A two-dimensional structure of monoclinic tantalum tin sulfide TaSnS$_4$ (No. 12) (3-layer) was studied in r2SCAN+D3(BJ), where its DOS near E$_F$ (about ±0.2 eV) equals 0.393 states/eV per atom. Ag$_{Ti}$ in hexagonal titanium selenide Ti$_3$Se$_4$ (No. 176) (sublattice concentration 1/12) was studied in r2SCAN, where its ΔE$_{sub}$ equals 3.01 eV. A (100) thin film of calcium zinc aluminum silicide CaZn$_2$AlSi (~12 Å thick ({100} of the parent tetragonal lattice)) was studied in vdW-DF-cx, where its DOS near E$_F$ (about ±0.2 eV) equals 0.349 states/eV per atom. Within r2SCAN, Ge substituting for Al in AgAlS2 (P3m1) (11.1% Ge) is found to have an a of 3.534 Å, a cell length c of 6.844 Å, a mean distance between the dopant and its 6 nearest neighbours of 2.515 Å and a relative change in volume per atom of 0.875 %. Within HSE06, V$_{S}^{0}$ in tetragonal ordered CdS$_{0.4}$Se$_{0.6}$ (No. 119) (supercell size: 30 atoms) is found to have a computed widest band gap in the vicinity of the Fermi level of 1.835 eV and a computed E$_{gap}$ (HOMO-LUMO) of 1.835 eV. Fr5CuO2Po (P4/mmm) was studied in r2SCAN, where its a equals 6.140 Å and its cell length c equals 9.748 Å. Within HSE06, H$_{i}^{0}$ in orthorhombic magnesium hafnium oxide MgHf$_2$O$_5$ (No. 36) (vs. pure elements, 32 atoms/cell) is found to have a ΔE$_f$ of 2.09 eV. monoclinic Ca$_6$SSe$_3$Te$_2$ (No. 12) was studied in HSE06, where its formation energy per atom equals -2.07 eV per atom. cubic Ti-Mo-Au compound Ti$_2$MoAu (110) (No. 225) (6.7 Å thick film) was studied in r2SCAN+SOC, where its DOS near E$_F$ (about ±0.2 eV) equals 0.927 states/eV per atom. monoclinic ordered PbSi$_{2.5}$Ge$_{1.5}$O$_9$ (No. 6) was studied in r2SCAN, where its mass density equals 4.977 g/cc, its mean nearest-neighbour distance equals 1.735 Å, its a equals 6.431 Å, its lattice parameter b equals 9.616 Å, its cell length c equals 6.529 Å and its conventional unit cell angle β equals 118.8 °. hexagonal lanthanum platinum selenide La$_2$PtSe (11-20) (No. 194) (10.3 Å thick film) was studied in PBEsol, where its surface formation energy equals 0.99 J/m2. tetragonal lithium radium silver arsenide LiRaAgAs$_2$ (100) (No. 119) (6.9 Å thick film) was studied in MVS, where its WF equals 2.64 eV. Within PBEsol+DMFT, Co$_{Ni}$ in triclinic NiBiAsO$_5$ (No. 2) (sublattice concentration 1/4) is found to have a max. long-lived d moment (PM state) of 2.872 Bohr magnetons and a largest unscreened (instantaneous) d-shell local moment of 2.895 Bohr magnetons. Within HSE06, V$_{O}^{0}$ (4-fold site) in monoclinic lithium ruthenium bismuth oxide LiRuBi$_2$O$_6$ (No. 14) (vs. pure elements, 40 atoms/cell) (remark: not the ground state; doubtful: it includes the strain energy of another functional's geometry) is found to have a ΔE$_f$ of 2.42 eV. Within optB88-vdW, Na$_{Ca}$ in ilmenite-type calcium tin oxide (sublattice concentration 1/8) is found to have a net spin magnetisation per cell of 1 Bohr magnetons and a maximum site-projected spin moment of 0.077 Bohr magnetons. monoclinic Zr$_8$N$_3$O$_2$ (110) (No. 12) (11.0 Å thick film) was studied in WC, where its WF equals 2.37 eV. Within HSE06, tetragonal Hf-Mo-Ru compound Hf$_2$MoRu (110) (No. 123) (6.8 Å thick film) (remark: doubtful: it includes the strain energy of another functional's geometry) is found to have a surface formation energy of 2.53 J/m2. tetragonal W-Co-Ni compound WCoNi$_2$ (100) (No. 139) (5.2 Å thick film) was studied in r2SCAN-L (remark: doubtful: it includes the strain energy of another functional's geometry), where its surface formation energy equals 2.80 J/m2. orthorhombic strontium calcium mercury arsenide SrCaHgAs$_2$ (No. 36) was studied in r2SCAN, where its conduction-band effective mass equals 0.10 m_e. trigonal In$_2$GaP$_2$As (No. 164) was studied in r2SCAN, where its formation energy per atom equals -0.07 eV per atom. S substituting for Te (site 1 of 2) in SrSn2Te3 (C2/m) (1 in 15) was studied in r2SCAN (remark: doubtful: the cells may differ in a second way, such as a distortion that only some of them made, so their differences needn't come from the stated change), where its a equals 8.033 Å, its lattice parameter b equals 13.77 Å, its cell length c equals 4.637 Å, its mean distance between the dopant and its 6 nearest neighbours equals 3.164 Å and its relative change in volume per atom equals 0.052 %. Within HSE06, N$_{C}$ (next to 3 Nb and 1 Si) in trigonal TaNb$_2$SiC$_4$ (No. 156) (sublattice concentration 1/16) is found to have a DOS near E$_F$ (about ±0.4 eV) of 0.322 states/eV per atom. Within r2SCAN, a neutral Ge vacancy in MgY2GeO6 (R-3) (40-atom cell) is found to have a mean outward relaxation of the nearest neighbours around the defect of 0.120 Å and a largest atomic shift in the host crystal of 0.568 Å. Within r2SCAN, Cd$_{Ga}$ in orthorhombic potassium lithium gallium arsenide K$_2$LiGaAs$_2$ (No. 64) (sublattice concentration 1/4) is found to have an a of 12.54 Å, a lattice parameter b of 15.46 Å, a cell length c of 6.242 Å, a mean distance between the dopant and its 4 nearest neighbours of 2.726 Å and a relative change in volume per atom of 1.863 %.